Computed values

Calculations on vacancy-assisted diffusion of substitutional arsenic on carbon sites in diamond (carbon) (path: the lowest for long-range travel, charge -1) with r²SCAN (remark: depends on the cell's size; a rival form or path lies close; this method missed its lab check) yield a lowest principal value of the saddle's elastic dipole less the ground state's orientation average (positive if it expands the crystal) of -29.9 eV, a middle principal value of the saddle's elastic dipole less the ground state's orientation average (positive if it expands the crystal) of 24.0 eV and a highest principal value of the saddle's elastic dipole less the ground state's orientation average (positive if it expands the crystal) of 46.9 eV. With r²SCAN, we obtain for Ge migration by the vacancy mechanism in MnP-type NiSi in Pnma (path: the lowest for long-range travel along one line, on Si's site, paired with a vacancy of Si) (remark: a rival form or path lies close; not checked against measurements) a lowest principal value of the saddle's elastic dipole less the ground state's orientation average (positive if it expands the crystal) of 2.0 eV, a middle principal value of the saddle's elastic dipole less the ground state's orientation average (positive if it expands the crystal) of 5.3 eV and a highest principal value of the saddle's elastic dipole less the ground state's orientation average (positive if it expands the crystal) of 9.4 eV. With PBEsol, we obtain for As migration by the interstitial mechanism in HfO2 in Pca21 (path: the lowest for long-range travel along one line, charge -1) (remark: a rival form or path lies close; not checked against measurements) a lowest principal value of the saddle's elastic dipole less the ground state's orientation average (positive if it expands the crystal) of -18.0 eV, a middle principal value of the saddle's elastic dipole less the ground state's orientation average (positive if it expands the crystal) of -3.5 eV and a highest principal value of the saddle's elastic dipole less the ground state's orientation average (positive if it expands the crystal) of 7.0 eV. With HSE06, we obtain for interstitial germanium diffusion in 4H-silicon carbide in P63mc (path: the lowest for long-range travel within one plane, charge 0) (remark: a rival form or path lies close; not checked against measurements) a lowest principal value of the saddle's elastic dipole less the ground state's orientation average (positive if it expands the crystal) of -20.8 eV, a middle principal value of the saddle's elastic dipole less the ground state's orientation average (positive if it expands the crystal) of -2.9 eV and a highest principal value of the saddle's elastic dipole less the ground state's orientation average (positive if it expands the crystal) of 7.1 eV. With r²SCAN, we obtain for interstitial nitrogen diffusion in diamond cubic silicon in Fd-3m (path: the lowest for long-range travel, charge -1) (remark: this method missed its lab check) a lowest principal value of the saddle's elastic dipole less the ground state's orientation average (positive if it expands the crystal) of -18.3 eV, a middle principal value of the saddle's elastic dipole less the ground state's orientation average (positive if it expands the crystal) of -4.3 eV and a highest principal value of the saddle's elastic dipole less the ground state's orientation average (positive if it expands the crystal) of 7.6 eV. With HSE06, we obtain for interstitial hydrogen diffusion in cubic gallium antimonide (path: the lowest for long-range travel, charge +1) (remark: a rival form or path lies close; not checked against measurements) a lowest principal value of the saddle's elastic dipole less the ground state's orientation average (positive if it expands the crystal) of -3.1 eV, a middle principal value of the saddle's elastic dipole less the ground state's orientation average (positive if it expands the crystal) of -1.6 eV and a highest principal value of the saddle's elastic dipole less the ground state's orientation average (positive if it expands the crystal) of -0.6 eV. Calculations on interstitial phosphorus diffusion in cubic calcium fluoride (path: the lowest for long-range travel within one plane, charge -1) with HSE06 (remark: a rival form or path lies close; not checked against measurements) yield a lowest principal value of the saddle's elastic dipole less the ground state's orientation average (positive if it expands the crystal) of -7.7 eV, a middle principal value of the saddle's elastic dipole less the ground state's orientation average (positive if it expands the crystal) of -5.7 eV and a highest principal value of the saddle's elastic dipole less the ground state's orientation average (positive if it expands the crystal) of 10.1 eV. With PBEsol, we obtain for Zr migration by the vacancy mechanism in Cu in Fm-3m (path: the lowest for long-range travel, on Cu's site, paired with a vacancy of Cu) (remark: this method missed its lab check) a lowest principal value of the saddle's elastic dipole less the ground state's orientation average (positive if it expands the crystal) of -1.8 eV, a middle principal value of the saddle's elastic dipole less the ground state's orientation average (positive if it expands the crystal) of 2.4 eV and a highest principal value of the saddle's elastic dipole less the ground state's orientation average (positive if it expands the crystal) of 7.0 eV. With r²SCAN, we obtain for interstitial nitrogen diffusion in hexagonal close-packed ruthenium (path: the lowest for long-range travel along one line) (remark: a rival form or path lies close; the same calculation in PBEsol missed its lab check) a lowest principal value of the saddle's elastic dipole less the ground state's orientation average (positive if it expands the crystal) of -7.0 eV, a middle principal value of the saddle's elastic dipole less the ground state's orientation average (positive if it expands the crystal) of 9.5 eV and a highest principal value of the saddle's elastic dipole less the ground state's orientation average (positive if it expands the crystal) of 9.5 eV. Calculations on Pt migration by the interstitial mechanism in HfZrO4 in Pc (an ordered alloy, path: the lowest for long-range travel along one line, charge +2) with PBEsol (remark: a rival form or path lies close; not checked against measurements) yield a lowest principal value of the saddle's elastic dipole less the ground state's orientation average (positive if it expands the crystal) of -14.0 eV, a middle principal value of the saddle's elastic dipole less the ground state's orientation average (positive if it expands the crystal) of 6.2 eV and a highest principal value of the saddle's elastic dipole less the ground state's orientation average (positive if it expands the crystal) of 26.2 eV. With RPBE, we obtain for interstitial hydrogen diffusion in α-titanium (path: the lowest for long-range travel) (remark: a rival form or path lies close; the same calculation in PBEsol missed its lab check) a lowest principal value of the saddle's elastic dipole less the ground state's orientation average (positive if it expands the crystal) of 0.3 eV, a middle principal value of the saddle's elastic dipole less the ground state's orientation average (positive if it expands the crystal) of 1.7 eV and a highest principal value of the saddle's elastic dipole less the ground state's orientation average (positive if it expands the crystal) of 2.4 eV. Calculations on interstitial fluorine diffusion in β-gallium oxide in C2/m (path: the lowest for long-range travel along one line, charge -1) with HSE06 (remark: not checked against measurements) yield a lowest principal value of the saddle's elastic dipole less the ground state's orientation average (positive if it expands the crystal) of -8.0 eV, a middle principal value of the saddle's elastic dipole less the ground state's orientation average (positive if it expands the crystal) of -0.5 eV and a highest principal value of the saddle's elastic dipole less the ground state's orientation average (positive if it expands the crystal) of 3.2 eV. Calculations on vacancy-assisted diffusion of substitutional titanium on indium sites in zinc blende indium phosphide in F-43m (path: the lowest for long-range travel, charge -2) with HSE06 (remark: the same calculation in r2SCAN missed its lab check) yield a lowest principal value of the saddle's elastic dipole less the ground state's orientation average (positive if it expands the crystal) of -2.9 eV, a middle principal value of the saddle's elastic dipole less the ground state's orientation average (positive if it expands the crystal) of -0.6 eV and a highest principal value of the saddle's elastic dipole less the ground state's orientation average (positive if it expands the crystal) of 4.0 eV. Calculations on Al migration by the interstitial mechanism in β-Si3N4 in P63/m (path: the lowest for long-range travel along one line, charge +3) with HSE06 (remark: not checked against measurements) yield a lowest principal value of the saddle's elastic dipole less the ground state's orientation average (positive if it expands the crystal) of -0.7 eV, a middle principal value of the saddle's elastic dipole less the ground state's orientation average (positive if it expands the crystal) of 2.2 eV and a highest principal value of the saddle's elastic dipole less the ground state's orientation average (positive if it expands the crystal) of 2.2 eV. Calculations on Pd migration by the interstitial mechanism in α-quartz SiO2 in P3221 (path: the lowest for long-range travel along one line, charge 0) with r²SCAN (remark: a rival form or path lies close; not checked against measurements) yield a lowest principal value of the saddle's elastic dipole less the ground state's orientation average (positive if it expands the crystal) of -3.9 eV, a middle principal value of the saddle's elastic dipole less the ground state's orientation average (positive if it expands the crystal) of 1.0 eV and a highest principal value of the saddle's elastic dipole less the ground state's orientation average (positive if it expands the crystal) of 4.2 eV. With HSE06, we obtain for interstitial hydrogen diffusion in hexagonal lanthanum oxide in P-3m1 (path: the lowest for long-range travel within one plane, charge -1) (remark: not checked against measurements) a lowest principal value of the saddle's elastic dipole less the ground state's orientation average (positive if it expands the crystal) of -1.2 eV, a middle principal value of the saddle's elastic dipole less the ground state's orientation average (positive if it expands the crystal) of 9.1 eV and a highest principal value of the saddle's elastic dipole less the ground state's orientation average (positive if it expands the crystal) of 11.7 eV. With PBEsol, we obtain for interstitial carbon diffusion in rutile tin dioxide (path: the lowest for long-range travel along one line, charge +4) (remark: a rival form or path lies close; not checked against measurements) a lowest principal value of the saddle's elastic dipole less the ground state's orientation average (positive if it expands the crystal) of -13.5 eV, a middle principal value of the saddle's elastic dipole less the ground state's orientation average (positive if it expands the crystal) of 2.9 eV and a highest principal value of the saddle's elastic dipole less the ground state's orientation average (positive if it expands the crystal) of 9.7 eV. With PBEsol, we obtain for interstitial hydrogen diffusion in rock salt titanium nitride in Fm-3m (path: the lowest for long-range travel) (remark: a rival form or path lies close; not checked against measurements) a lowest principal value of the saddle's elastic dipole less the ground state's orientation average (positive if it expands the crystal) of -1.0 eV, a middle principal value of the saddle's elastic dipole less the ground state's orientation average (positive if it expands the crystal) of 0.8 eV and a highest principal value of the saddle's elastic dipole less the ground state's orientation average (positive if it expands the crystal) of 0.8 eV. Calculations on B migration by the interstitial mechanism in hcp Co in P63/mmc (path: the lowest for long-range travel within one plane) with PBEsol (remark: the same calculation in RPBE missed its lab check) yield a lowest principal value of the saddle's elastic dipole less the ground state's orientation average (positive if it expands the crystal) of -4.7 eV, a middle principal value of the saddle's elastic dipole less the ground state's orientation average (positive if it expands the crystal) of -0.3 eV and a highest principal value of the saddle's elastic dipole less the ground state's orientation average (positive if it expands the crystal) of 10.6 eV. Calculations on interstitial arsenic diffusion in diamond-cubic germanium in Fd-3m (path: the lowest for long-range travel, charge 0) with DD-r²SCAN (remark: a rival form or path lies close; the same calculation in r2SCAN missed its lab check) yield a lowest principal value of the saddle's elastic dipole less the ground state's orientation average (positive if it expands the crystal) of -5.6 eV, a middle principal value of the saddle's elastic dipole less the ground state's orientation average (positive if it expands the crystal) of -2.1 eV and a highest principal value of the saddle's elastic dipole less the ground state's orientation average (positive if it expands the crystal) of 9.3 eV. With HSE06, we obtain for Sc migration by the vacancy mechanism in wurtzite GaN in P63mc (path: the lowest for long-range travel within one plane, on Ga's site, paired with a vacancy of Ga, charge -3) (remark: a rival form or path lies close; not checked against measurements) a lowest principal value of the saddle's elastic dipole less the ground state's orientation average (positive if it expands the crystal) of -12.9 eV, a middle principal value of the saddle's elastic dipole less the ground state's orientation average (positive if it expands the crystal) of -0.2 eV and a highest principal value of the saddle's elastic dipole less the ground state's orientation average (positive if it expands the crystal) of 4.8 eV. Calculations on vacancy-assisted diffusion of substitutional phosphorus on nitrogen sites in rock salt zirconium nitride in Fm-3m (path: the lowest for long-range travel) with RPBE (remark: not checked against measurements) yield a lowest principal value of the saddle's elastic dipole less the ground state's orientation average (positive if it expands the crystal) of -12.2 eV, a middle principal value of the saddle's elastic dipole less the ground state's orientation average (positive if it expands the crystal) of 2.1 eV and a highest principal value of the saddle's elastic dipole less the ground state's orientation average (positive if it expands the crystal) of 29.3 eV. With RPBE, we obtain for Ti migration by the vacancy mechanism in fcc Ir in Fm-3m (path: the lowest for long-range travel, on Ir's site, paired with a vacancy of Ir) (remark: a rival form or path lies close; the same calculation in PBEsol missed its lab check) a lowest principal value of the saddle's elastic dipole less the ground state's orientation average (positive if it expands the crystal) of -1.9 eV, a middle principal value of the saddle's elastic dipole less the ground state's orientation average (positive if it expands the crystal) of 5.7 eV and a highest principal value of the saddle's elastic dipole less the ground state's orientation average (positive if it expands the crystal) of 18.6 eV. With HSE06, we obtain for interstitial tin diffusion in wurtzite aluminum nitride (path: the lowest for long-range travel within one plane, charge 0) (remark: depends on the cell's size; a rival form or path lies close; not checked against measurements) a lowest principal value of the saddle's elastic dipole less the ground state's orientation average (positive if it expands the crystal) of -9.6 eV, a middle principal value of the saddle's elastic dipole less the ground state's orientation average (positive if it expands the crystal) of -5.8 eV and a highest principal value of the saddle's elastic dipole less the ground state's orientation average (positive if it expands the crystal) of 15.3 eV. With PBEsol, we obtain for vacancy-assisted diffusion of substitutional copper on silver sites in fcc silver (path: the lowest for long-range travel) (remark: a rival form or path lies close; this method missed its lab check) a lowest principal value of the saddle's elastic dipole less the ground state's orientation average (positive if it expands the crystal) of 0.0 eV, a middle principal value of the saddle's elastic dipole less the ground state's orientation average (positive if it expands the crystal) of 1.6 eV and a highest principal value of the saddle's elastic dipole less the ground state's orientation average (positive if it expands the crystal) of 5.1 eV. With RPBE, we obtain for vacancy-assisted diffusion of substitutional indium on rhodium sites in rhodium in Fm-3m (path: the lowest for long-range travel) (remark: the same calculation in PBEsol missed its lab check) a lowest principal value of the saddle's elastic dipole less the ground state's orientation average (positive if it expands the crystal) of -1.6 eV, a middle principal value of the saddle's elastic dipole less the ground state's orientation average (positive if it expands the crystal) of 2.6 eV and a highest principal value of the saddle's elastic dipole less the ground state's orientation average (positive if it expands the crystal) of 12.9 eV. With r²SCAN, we obtain for interstitial carbon diffusion in α-tantalum (path: the lowest for long-range travel) (remark: the same calculation in PBEsol missed its lab check) a lowest principal value of the saddle's elastic dipole less the ground state's orientation average (positive if it expands the crystal) of -4.1 eV, a middle principal value of the saddle's elastic dipole less the ground state's orientation average (positive if it expands the crystal) of 3.9 eV and a highest principal value of the saddle's elastic dipole less the ground state's orientation average (positive if it expands the crystal) of 3.9 eV. Calculations on interstitial cobalt diffusion in IGZO in P2/m (with its cations ordered, path: the lowest for long-range travel along one line, charge +2) with PBEsol (remark: a rival form or path lies close; the supercell may bias an open shell's anisotropy; not checked against measurements) yield a lowest principal value of the saddle's elastic dipole less the ground state's orientation average (positive if it expands the crystal) of -5.2 eV, a middle principal value of the saddle's elastic dipole less the ground state's orientation average (positive if it expands the crystal) of -0.4 eV and a highest principal value of the saddle's elastic dipole less the ground state's orientation average (positive if it expands the crystal) of 4.3 eV. Calculations on vacancy-assisted diffusion of substitutional manganese on titanium sites in C54 titanium disilicide (path: the lowest for long-range travel along one line) with PBEsol (remark: a rival form or path lies close; not checked against measurements) yield a lowest principal value of the saddle's elastic dipole less the ground state's orientation average (positive if it expands the crystal) of -2.0 eV, a middle principal value of the saddle's elastic dipole less the ground state's orientation average (positive if it expands the crystal) of 9.5 eV and a highest principal value of the saddle's elastic dipole less the ground state's orientation average (positive if it expands the crystal) of 17.6 eV. Calculations on interstitial hydrogen diffusion in niobium in Im-3m (path: the lowest for long-range travel) with r²SCAN (remark: an unconfirmed saddle; the same calculation in PBEsol missed its lab check) yield a lowest principal value of the saddle's elastic dipole less the ground state's orientation average (positive if it expands the crystal) of -2.0 eV, a middle principal value of the saddle's elastic dipole less the ground state's orientation average (positive if it expands the crystal) of -1.0 eV and a highest principal value of the saddle's elastic dipole less the ground state's orientation average (positive if it expands the crystal) of 3.0 eV. Calculations on Ga migration by the interstitial mechanism in anatase TiO2 in I41/amd (path: the lowest for long-range travel, charge +3) with HSE06 (remark: not checked against measurements) yield a lowest principal value of the saddle's elastic dipole less the ground state's orientation average (positive if it expands the crystal) of -6.0 eV, a middle principal value of the saddle's elastic dipole less the ground state's orientation average (positive if it expands the crystal) of 0.2 eV and a highest principal value of the saddle's elastic dipole less the ground state's orientation average (positive if it expands the crystal) of 4.2 eV. Calculations on vacancy-assisted diffusion of substitutional chlorine on oxygen sites in c-indium oxide (path: the lowest for long-range travel, charge +3) with HSE06 (remark: a rival form or path lies close; not checked against measurements) yield a lowest principal value of the saddle's elastic dipole less the ground state's orientation average (positive if it expands the crystal) of -2.5 eV, a middle principal value of the saddle's elastic dipole less the ground state's orientation average (positive if it expands the crystal) of 7.5 eV and a highest principal value of the saddle's elastic dipole less the ground state's orientation average (positive if it expands the crystal) of 15.8 eV.